Li on an AlGaSb2 (001) substrate was studied in r2SCAN, where its specific interface energy γi equals -2.20 J/m². an YH2 (111)/Rb2O (111) stack was studied in r2SCAN+rVV10, where its shortest film–substrate distance equals 2.87 Å and its interfacial dipole equals 1.38 eV. a-SiO2/largely crystalline HfO2 with a layer of (Ac,Pm)Ox, Ac:Pm = 75:25 was studied in r2SCAN (remark: a learned potential made the glass), where its change in threshold voltage equals -0.536 V, its increase in stack thickness equals 3.201 Å and its energy per cation with respect to the bulk crystalline oxide equals -0.567 eV. Within r2SCAN+rVV10 with HSE06 band edges, Cr (100) deposited on LiO (10-10) (remark: this method failed a lab check: a barrier's change between two metals on one substrate) is found to have a ΦBn of 2.66 eV and a ΦBp of 1.70 eV. Within r2SCAN+rVV10, R-3m Sb(0001) on I-43d Sc4C3(110) is found to have a shortest film–substrate distance of 2.15 Å. Within r2SCAN+rVV10, an AlGaN2 (010)/TiN (100) stack (remark: this method missed its lab check) is found to have a zero-frequency relative permittivity of the film in the normal direction of 8.78. a Fe3Al (110)/Si3Ge (112) [diamond structure (110)] stack was studied in r2SCAN+rVV10 (remark: this method failed a lab check: work of separation), where its ideal work of separation equals 3.30 J/m². Zr (10-10) deposited on monoclinic HfZrO4 (001) [ferroelectric hafnia (100)] was studied in r2SCAN+rVV10 with HSE06 band edges (remark: this method failed a lab check: a barrier's change between two metals on one substrate), where its ΦBn equals 1.19 eV and its ΦBp equals 4.53 eV. Within r2SCAN with hybrid band edges, a-ZrO2/Ge7Sn (remark: a learned potential made the glass; this method failed its lab check) is found to have a CBO (ZrO2 − Ge7Sn) of 2.315 eV and a VBO (Ge7Sn − ZrO2) of 3.113 eV. Within r2SCAN, ZrSi on a Si (100) substrate, with W segregation is found to have a specific interface energy γi of 1.45 J/m². Within a dielectric-dependent hybrid + SOC, the LaGaxSc1−xO3 (x = 0.25)/BaxCa1−xSnO3 (x = 0.5) heterojunction, coherently strained to (001)-oriented GdScO3 (remark: this method failed a lab check: barrier for electrons) is found to have a CBO (Ba0.5Ca0.5SnO3 − LaGa0.25Sc0.75O3) of -2.870 eV. Within r2SCAN+rVV10, an InP (110)/AlInAs2 (100) [zincblende (110)] stack is found to have a work of separation W_sep of 1.82 J/m², a shortest cross-interface distance d_min of 2.37 Å and an interfacial dipole of -0.11 eV. Within r2SCAN, HfOs on a Si (110) substrate is found to have a specific interface energy γi of 1.08 J/m². crystalline W3AlC4 on amorphous HfSiO4 with 4.5 O/nm² between them was studied in r2SCAN (remark: a learned potential made the glass; this method failed its lab check), where its metal gate effective work function equals 4.622 eV. MoO3 (100) grown on Bi2MoO6 (100) was studied in r2SCAN+rVV10 with HSE06 band edges, where its VBO (MoO3 − Bi2MoO6) equals -2.02 eV and its CBO (MoO3 − Bi2MoO6) equals -1.86 eV. Si→As substitution at the Sc3Si5(11-20)/Si(001) junction interface (2D concentration of 1.12×10¹⁴ atoms per cm²) was studied in r2SCAN (remark: an idealized interface; this method failed its lab check), where its segregation energy from bulk Si equals -1.21 eV, its interfacial segregation energy relative to bulk Sc3Si5 equals -0.41 eV, its impurity energy in bulk Sc3Si5 relative to bulk silicon equals -0.80 eV and its Schottky barrier height change for electrons relative to the clean interface equals 0.04 eV.